{"compound": "rubidium tetraperoxotantalate", "space_group": "#121", "system": "holes", "method": "r2SCAN + spin-orbit coupling", "remark": "The holes are so heavy that they may hop rather than move in bands, which the calculation assumes", "Seebeck coefficient S at T = 900 K and doping concentration 1e+18 cm⁻³ [uV/K]": 829, "Seebeck coefficient S at T = 900 K and doping concentration 1e+19 cm⁻³ [uV/K]": 631, "Seebeck coefficient S at T = 900 K and doping concentration 1e+20 cm⁻³ [uV/K]": 432, "Seebeck coefficient S at T = 900 K and doping concentration 1e+21 cm⁻³ [uV/K]": 233}